Within EAM (force field), Zr2Co2Cu (space group C2/c) (remark: doubtful: it relaxed to a cell whose proportions differ from the given one's by over 8%; without LO-TO splitting) is found to have a maximum zone-center phonon frequency (no LO-TO splitting) of 300 1/cm. MoO6SnZr (space group Cm, monoclinic) was studied in PET-OMat-S (machine-learned potential) (remark: doubtful: it relaxed to a cell whose proportions differ from the given one's by over 8%; without LO-TO splitting), where its maximum zone-center phonon frequency (no LO-TO splitting) equals 742 1/cm. Pd2NiSn (space group P4/mmm) was studied in GAM (remark: without LO-TO splitting), where its maximum zone-center phonon frequency (no LO-TO splitting) equals 224 1/cm. Bi2O8Sr3 (space group R-3m, rhombohedral) was studied in MACE-MPA-0 (machine-learned potential) (remark: without LO-TO splitting), where its maximum zone-center phonon frequency (no LO-TO splitting) equals 686 1/cm. Within MACE-MPA-0 (machine-learned potential), BiCuPSr2 (space group P2_1/m, monoclinic) (remark: without LO-TO splitting) is found to have a maximum zone-center phonon frequency (no LO-TO splitting) of 336 1/cm. CoIrMnPb (space group F-43m, cubic) was studied in HSE12s (remark: without LO-TO splitting), where its maximum zone-center phonon frequency (no LO-TO splitting) equals 195 1/cm. Al4MgY (space group F-43m, cubic) was studied in PBEsol (remark: without LO-TO splitting), where its maximum zone-center phonon frequency (no LO-TO splitting) equals 407 1/cm. Within PBEsol, GaAlBAs3 (space group Cm) (remark: without LO-TO splitting) is found to have a maximum zone-center phonon frequency (no LO-TO splitting) of 603 1/cm.